Simulation summary

1. monoclinic Li4RhSbO6 (No. 5): r2SCAN meta-GGA m_e* 3.50 m₀
2. RbCaBr2Cl (P4/mbm): r2SCAN+rVV10 m_e* 0.39 m₀
3. trigonal FrRb3Na2Bi2 (No. 156): r2SCAN+rVV10 m_e* 0.11 m₀
4. triclinic BaLaBiNiO6 (No. 1): r2SCAN+U m_e* 0.49 m₀
5. hexagonal NaLa3SiS7 (No. 173): r2SCAN meta-GGA m_e* 1.20 m₀
6. monoclinic YAlSe3 (No. 6): r2SCAN+rVV10 m_e* 0.54 m₀
7. orthorhombic Na5AlO4 (No. 59): r2SCAN meta-GGA m_e* 0.43 m₀
8. monoclinic Bi2(SeO3)2(SeO4) (No. 15): r2SCAN meta-GGA m_e* 1.30 m₀
9. CuCoAs2O7 (P1): r2SCAN+U m_e* 8.40 m₀
10. RbAuBr6 (P-1): r2SCAN+rVV10 m_e* 1.10 m₀
11. Cs2Cu2CrS4 (P42/mcm): r2SCAN meta-GGA m_e* 0.86 m₀
12. monoclinic Ac2MnSnO6 (No. 12): r2SCAN+U m_e* 0.39 m₀
13. monoclinic Na2BiSbS4 (No. 10): r2SCAN meta-GGA m_e* 0.29 m₀
14. orthorhombic RbPaVO4 (No. 74): r2SCAN+U m_e* 12.00 m₀
15. NaLiPdSe2 (Cmc21): r2SCAN meta-GGA m_e* 0.75 m₀
16. trigonal CaPbMnBr6 (No. 163): r2SCAN+U+rVV10 m_e* 0.76 m₀
17. monoclinic C8H14O5 (No. 4): r2SCAN+rVV10 m_e* 1.90 m₀
18. monoclinic C8H14INO2Si (No. 4): r2SCAN+rVV10 m_e* 17.00 m₀
19. monoclinic Cs2WBr4Cl2 (No. 12): r2SCAN+U+rVV10 m_e* 4.60 m₀
20. CaHfN2 (R-3m): r2SCAN meta-GGA m_e* 0.31 m₀
21. monoclinic Cu2MgSiSeS3 (No. 8): r2SCAN meta-GGA m_e* 0.28 m₀
22. rhombohedral Bi2TeI (No. 166): r2SCAN+rVV10 m_e* 0.11 m₀
23. trigonal BiI3 (No. 162): r2SCAN+rVV10 m_e* 0.54 m₀
24. K3AcPu2S6 (C2/m): r2SCAN+rVV10 m_e* 10.00 m₀